First-principles data

Crystal & System & Functional & Remark & Arrhenius activation energy for product desorption into the gas phase at 250 °C [eV] & log10 of the rate coefficient for desorption of the gaseous product in s⁻¹ at 250 °C \\
\hline
a-HfO2 (6.7 OH/nm²) & reaction C6H15OSi* + H2O → C6H16OSi + OH* at a full inhibitor layer of butyl(dimethylamino)dimethylsilane (bound by SiMe2(nBu)(NMe2) + H* → SiC6H15* + C2H7N; 2.5 per nm²), 1.19 nm² supercell, gas pressure 10 Pa & transition-state theory on HSE06-D3(BJ)//r2SCAN+rVV10 & r2SCAN+rVV10 missed its lab check on layers' densities and losses; one patch of a glass that a learned potential made; other bonds change too & 1.21 & 8.0 \\